DFT results

Task: estimate the PBEsol on HSE06 geometries result for a Si-for-Zr substitution neighboring a Ti-for-Zr substitution (Si_Zr–Ti_Zr) in m-ZrO2 (charge -1, spin 1/2, about C1 symmetry, nucleus: Zr with 7 O at 2.07 to 2.25 Å, 3.37 Å from the atom with the most spin) (remark: hardly checked against measurements for such a metal; the isotropic part is numerically unsure by about 3 MHz; the isotropic part lacks core polarization).
Answer: isotropic ⁹¹Zr hyperfine coupling a -4.38 MHz

Q: What does HSE06 hybrid DFT give for a W-for-Hf substitution (W_Hf) in ordered Hf0.5Zr0.5O2 (Pc, No. 7) (polar orthorhombic phase, Hf and Zr in alternate (001) planes, charge 0, spin 1, about C1 symmetry, nucleus: Zr with 7 O at 2.04 to 2.26 Å, 3.44 Å from the atom with the most spin) (remark: hardly checked against measurements for such a metal; the isotropic part is numerically unsure by about 3 MHz; the isotropic part lacks core polarization)?
A: The isotropic ⁹¹Zr hyperfine coupling a is -6.65 MHz.

Q: What does DD-PBE0 on HSE06 geometries give for P on Si's site next to a vacancy of Si in ZrSiO4 (I41/amd) (charge 0, spin 1/2, about Cs symmetry, nucleus: Zr with 8 O at 2.11 to 2.27 Å, 4.83 Å from the atom with the most spin) (remark: the isotropic part is numerically unsure by about 3 MHz; the isotropic part lacks core polarization)?
A: The isotropic ⁹¹Zr hyperfine coupling a is 0.43 MHz.